Task: estimate the PBEsol result for Mg2NiO3 (space group Immm, orthorhombic) (-0.5% uniaxial strain parallel to [100]).
Answer: highest phonon frequency at q = 0 for the cell used in the calculation 540.5 cm⁻¹, max. atomic spin moment ms 1.450 μB, strain energy 0.207 meV atom⁻¹ and tension-positive uniaxial stress -1.454 GPa